Computed values

Compound & Case & Functional & Remark & d(Si–H) at the transition state for the bond being cleaved [angstrom] & Magnitude of the imaginary frequency at the transition state in the rigid-slab approximation [cm⁻¹] & net charge on the adsorbate at the saddle point (Bader partitioning) [e] & Zero-point energy contribution to the forward activation barrier [eV] \\
\hline
the reaction SiH3Cl* → SiH2Cl* + H* on Ru/Si-terminated CsCl-type RuSi(110) precovered with 13.4 O per nm² & 0.97 nm² cell & rev-vdW-DF2 & the layer has a lower arrangement that the search missed; the surface itself rearranges; counts from the reactant's rearranged layer; may include a further rebuilding of the surface & 2.31 & 489 & 0.02 & -0.01 \\
dissociation of adsorbed SiH4 into adsorbed SiH3 and H on CH2CHCH2-precovered Ni/Si-terminated NiSi(111) (1.7 CH2CHCH2/nm²) & 1.16 nm² cell & rev-vdW-DF2 & - & 1.67 & 195 & -0.17 & -0.06 \\
dissociation of adsorbed SiH2I into adsorbed SiHI and H on the Si/Ti-terminated Ti5Si3(0001) surface & - & rev-vdW-DF2 & the program warned about an electronic state & 2.04 & 561 & -1.15 & -0.04 \\
the reaction SiH3OC(CF3)(CHC(CF3)(O))* → SiH2OC(CF3)(CHC(CF3)(O))* + H* on Rh(100) & - & rev-vdW-DF2 & it probably has a faster way to split; the saddle is mainly another motion than the bond's breaking & 1.58 & 78 & -0.71 & -0.06 \\
splitting of chemisorbed SiHCH3 into adsorbed SiCH3 and a hydrogen adatom on Si-terminated Mo5Si3(110) & - & rev-vdW-DF2 & - & 1.89 & 181 & -0.10 & -0.06 \\
decomposition of Si3H8* to SiH3SiHSiH3* + H* over silicon-terminated tetragonal MoSi2(112) with preadsorbed chlorine (8.1 atoms/nm²) & 1.24 nm² cell & rev-vdW-DF2 & the layer has a lower arrangement that the search missed; the surface itself rearranges; the layer rearranges into a higher form than its reference, and a lower one may exist; may include a further rebuilding of the surface & 1.96 & 889 & -0.06 & -0.09 \\
SiH4* dissociation to SiH3* + H* on the (111) face of Si-terminated CoSi2 carrying 1.3 ⁱPr-amd per nm² & 1.49 nm² cell, iPr-amd: N,N'-diisopropylacetamidinate & rev-vdW-DF2 & - & 1.54 & 127 & -0.04 & -0.04 \\
surface reaction SiHCl3* → SiCl3* + H* on the (100) face of δ-Ni2Si (lattice axes ordered b < a < c) with Ni termination and 22.9 preadsorbed Ni per nm² & 1.05 nm² cell & rev-vdW-DF2 & the saddle is mainly another motion than the bond's breaking & 1.51 & 27 & -0.04 & -0.03 \\
reaction Si3H8* → SiH3SiH2SiH2* + H* on Si-terminated PtSi(011) (axes b < a < c) precovered with 3.8 CH3 per nm² & 1.58 nm² cell & rev-vdW-DF2 & - & 1.71 & 265 & -0.28 & -0.05 \\
decomposition of Si3H8* to SiH3SiHSiH3* + H* over silicon-terminated tetragonal WSi2(112) with preadsorbed chlorine (8.0 atoms/nm²) & 1.24 nm² cell & rev-vdW-DF2 & the layer has a lower arrangement that the search missed; the surface itself rearranges; counts from the reactant's rearranged layer; the top may be too high, as its layer is in a higher form than the reactant's; may include a further rebuilding of the surface & 2.04 & 746 & -0.22 & -0.03 \\